DFT results

Q: What does RPBE give for In₂GaAlO₆ [P-6m2, No. 187]?
A: The cell volume per atom is 12.0 Å³/atom.

Task: estimate the DFT-PBEsol result for SnC₂O₆ [C2, No. 5].
Answer: electron effective mass m* 0.66 mₑ

Task: estimate the rSCAN result for a two-dimensional structure of TlGaSeTe (remark: doubtful).
Answer: E_vac − E_VBM 5.35 eV

Q: What does DFT-PBEsol give for Sr3ZrSn2O9 [Pmm2]?
A: The cell volume per atom is 13.6 Å³/atom.